Within DFT (LDA), tetragonal ordered Ba0.5Ca0.5MoO4 (No. 82) is found to have a V/N of 14 Å^3/atom.

hexagonal Ni6CoSb (No. 187) was studied in DFT-HSE06, where its magnetization M equals 0.7 Bohr magnetons per atom.

Within DFT-r2SCAN, cubic Ca6HfO8 (No. 225) is found to have an E_form of -3.4 eV per atom.

Within rMS-RPBEl, monoclinic CuInW2O8 (No. 15) (remark: doubtful: it includes the strain energy of another functional's geometry) is found to have an E_form of -1.5 eV per atom.

Within SevenNet-l3i5 (machine-learned potential), hexagonal Ti3FeIrGa3 (No. 174) is found to have a transverse sound velocity v_t of the polycrystalline aggregate of 1.724 km/s and a θ_D from elastic constants of 236.3 K.

NbIr2Pt (P4/mmm) was studied in HISS, where its near-Fermi-level density of states (DOS, window half-width ≈ 0.4 eV) equals 0.389 states/eV per atom, its highest Γ-point phonon frequency of the simulation cell equals 210.3 cm-1 and its excess enthalpy over a mechanical mixture of Pm-3m NbIr3 and Pm-3m NbPt3 equals 19.31 meV/atom.

Within DFT-PBEsol, triclinic LiBr2 (No. 2) is found to have a min. optical phonon freq. at Γ (imag. as negative) of 35.56 cm-1, an average high-frequency dielectric constant of 4.289 and a long-wavelength index of refraction (isotropic average) of 2.071.

tetragonal ordered Mg0.5Cd0.5Se (No. 115) was studied in LDA (VWN) (remark: doubtful: it includes the strain energy of another functional's geometry), where its excess enthalpy over a mechanical mixture of F-43m MgSe and F-43m CdSe equals 1.792 meV/atom.

Within PET-MAD-S 1.6 (machine-learned potential), Cd2Si2PSbAs2 (C2) (remark: without LO-TO splitting) is found to have a top zone-centre optical mode of 440 cm-1.

Within DD-RSH-CAM, BAl3P3As (P3m1) is found to have a calculated E_g (direct) of 1.306 eV.

V4GaSn (P4/mmm) (on the lattice of V4GaGe) was studied in SevenNet-l3i5 (machine-learned potential) (remark: without LO-TO splitting), where its top zone-centre optical mode equals 337 cm-1.

Within DFT-HSE06, orthorhombic ZrGaAl2 (No. 69) is found to have a V/N of 17 Å^3/atom.

Within DFT-PBEsol, orthorhombic V2TaSn (No. 63) (-1.5% biaxial strain in the (001) plane) (remark: without LO-TO splitting) is found to have a top zone-centre optical mode of 307 cm-1.

Within DFT-HSE06, monoclinic Ag3In2I5 (No. 12) is found to have a mean Ag-site bond distance (CN = 6) of 3.142 Å.

Within HSE12, HfMoP (P-62m) is found to have a V/N of 15 Å^3/atom.

Within PET-OMAD-S (machine-learned potential), tetragonal CaRhSn3 (No. 107) is found to have a C44 of 4.54 GPa, a Poisson's ratio ν_H in the Hill approximation of 0.448, a polycrystalline longitudinal sound velocity of 3.401 km/s, a transverse sound velocity v_t of the polycrystalline aggregate of 1.045 km/s and a θ_D from elastic constants of 122.2 K.

Within MACE-MPA-0 (machine-learned potential), trigonal LaRhBiO6 (No. 149) is found to have a G_VRH of 37.73 GPa, a Hill-averaged Young's modulus of 102.0 GPa, a C11 of 185.0 GPa, a C12 of 109.4 GPa, a C13 of 87.09 GPa and a C33 of 129.8 GPa.

Within OFR2, tetragonal LaInAl3 (No. 107) is found to have a near-Fermi-level density of states (DOS, window half-width ≈ 0.2 eV) of 0.515 states/eV per atom.

monoclinic SrSe3 (No. 7) was studied in DFT-PBEsol, where its E_form equals -1.0 eV per atom.

TaNb2V2 (Cm) was studied in DFT-PBEsol, where its K_0 equals 189 GPa.

cubic silicon (No. 206) (at 4 GPa) was studied in DFT-PBEsol (remark: doubtful: the k-mesh, or the interpolation on it, may be too coarse), where its mean linear thermal expansivity at 300 K equals -3.592 ×10⁻⁶ K⁻¹ and its average Grüneisen parameter at 300 K equals -0.614. As measured, Si (Fd-3m) at ambient pressure has a Grüneisen parameter of 0.44 (298 K, heat capacity taken from Debye model, expansion and bulk modulus). As measured, Si (fcc, Fd-3m) at ambient pressure has a linear thermal expansion coefficient of 2.5 10⁻⁶/K (293 K).

rhombohedral ordered Hg0.2Cd0.8Se0.2Te0.8 (No. 160) (+0.75% biaxial strain in the (0001) plane) was studied in DFT-r2SCAN, where its V/N equals 34 Å^3/atom.

Within DFT-r2SCAN, rhombohedral Pt2Cu3 (No. 166) (-1.2% biaxial strain in the (0001) plane) is found to have a min. optical phonon freq. at Γ (imag. as negative) of 44.36 cm-1.

Within DFT-PBEsol, orthorhombic ordered MgZn0.5Cd0.5PtO4 (No. 44) is found to have a hole eff. mass (directional harmonic avg.) of 1.783 m₀, a G_VRH of 48.83 GPa, a Hill-averaged Young's modulus of 131.8 GPa, a highest Γ-point phonon frequency of the simulation cell of 668.8 cm-1, an excess enthalpy over a mechanical mixture of Imma MgZnPtO4 and Imma MgCdPtO4 of 11.73 meV/atom and a Poisson's ratio ν_H in the Hill approximation of 0.350.

orthorhombic ordered Ga0.75Al0.25P0.25As0.75 (No. 25) (+1.5% uniaxial strain along [010], other dimensions held) was studied in DD-r²SCANH, where its calculated E_gap equals 1.8 eV.

Within HISS+SOC, orthorhombic La4CuIn3 (No. 25) (-0.5% uniaxial strain along [010]) is found to have a near-Fermi-level density of states (DOS, window half-width ≈ 0.2 eV) of 0.674 states/eV per atom.

Within vdW-DF3-opt1, monoclinic Au4AgIn (No. 12) (+1.6% uniaxial strain along [001], other dimensions held) is found to have a near-Fermi-level density of states (DOS, window half-width ≈ 0.2 eV) of 0.325 states/eV per atom.

Within DFT (LDA), orthorhombic ordered AlAs0.6Sb0.4 (No. 44) (remark: doubtful: it includes the strain energy of another functional's geometry) is found to have an E_form of -0.3 eV per atom.

cubic iron monosilicide (No. 221) (+2% biaxial strain in the (110) plane, other dimensions held) was studied in DFT-r2SCAN (remark: doubtful), where its avg. Fermi velocity v_F equals 1.524 10⁵ m/s.

TiNb2Si2 (P4/mbm) was studied in DFT (LDA), where its near-Fermi-level density of states (DOS, window half-width ≈ 0.2 eV) equals 0.279 states/eV per atom.

orthorhombic ordered Mo0.25W0.75N (No. 38) was studied in DFT-PBEsol, where its near-Fermi-level density of states (DOS, window half-width ≈ 0.2 eV) equals 0.503 states/eV per atom, its G_VRH equals 176.5 GPa, its Hill-averaged Young's modulus equals 460.8 GPa, its Poisson's ratio ν_H in the Hill approximation equals 0.305, its polycrystalline longitudinal sound velocity equals 6.578 km/s and its transverse sound velocity v_t of the polycrystalline aggregate equals 3.482 km/s.

MoZr2Se3Te3 (Cm) was studied in rVV10 (remark: not the ground state), where its magnetization M equals 0.2 Bohr magnetons per atom.